Computed values

- BiSr₃N [P6₃/mmc], at 300 K: r2SCAN+rVV10 wavenumber below which vibrational modes carry 50% of the heat current 52 cm^-1, wavenumber below which vibrational modes carry 90% of the heat current 156 cm^-1